Simulation summary

H3PO4-induced scission of the Si–O linkage of Si(OH)3-OH in the aqueous phase, associative attack at 1 molar etchant, with 4 more water molecules included explicitly; ωB97M-V/C-PCM//B3LYP-D4 (remark: this method missed its lab check); G(reactant complex) − G(separated reactants) at 25 °C: 6.4 kJ mol⁻¹; ΔG of TS1 for Si-O bond formation at 25 °C with respect to the separate reactants: 67.5 kJ mol⁻¹; relative free energy ΔG of the adduct IM1 at 25 °C (separated reactants taken as zero): 50.2 kJ mol⁻¹; relative free energy of the second transition structure (H transfer) at 25 °C, with the sum of the isolated reactants set to zero: 61.9 kJ mol⁻¹; free energy of intermediate 2 (an adduct) with respect to the isolated reactants at 25 °C: 56.3 kJ mol⁻¹; Gibbs free energy change for forming the third intermediate (adduct) from the isolated reactants at 25 °C: 42.4 kJ mol⁻¹
amorphous Ga-Zn oxide (Ga:Zn = 2:1), Zn atom (neighbours O at 1.89, 1.93 and 1.96 Å; nearest metal Zn at 2.90 Å; 2.07 Å from the defect) at an O vacancy (charge +1; the missing O was bonded to 2 Ga and 1 Zn; nearest metals Ga at 1.7 Å, Ga at 1.7 Å, Zn at 2.1 Å, Zn at 3.6 Å and Zn at 3.8 Å); LAK on r2SCAN geometries (remark: not checked against measurements; a learned potential made the glass; the isotropic part lacks core polarization; this form is never the stable one in HSE06); isotropic HFCC of ⁶⁷Zn: -11.1 MHz; ⁶⁷Zn hyperfine coupling Axx (smallest-magnitude principal value): -4.6 MHz; ⁶⁷Zn HFC tensor principal value of intermediate magnitude: -13.4 MHz; largest-magnitude principal component of the zinc-67 hyperfine interaction: -15.4 MHz
initially adsorbate-free W(110) slab with Cl added at an areal density of 1.2 nm⁻², recoil ejection of WCl from the surface, kick along the outward normal to the group WCl as a whole with ligands that it shared with its neighbours, which has 10 W-W and 2 Cl-W bonds to the surface and whose W lies 1.91 Å below the highest atom, 0.85 nm² cell at 0 K; r2SCAN+rVV10 on r2SCAN geometries (remark: the same calculation in r2SCAN missed its lab check on differences between elements' cohesive energies); energy to remove a neutral WCl fragment to infinity without any relaxation: 11.33 eV
clean Mo(110) surface, band of the in-plane vibration of H bonded to three Mo (the lower in wavenumber of 2 such; one mode per cell) at the reacting site after the step H2O → OH* + H* (H2O dissociates at a bond to H), cell area 1.1 nm²; PBEsol (remark: such values missed their lab check in r2SCAN+rVV10; the product may have lower forms); ν̃_harm: 755 cm^-1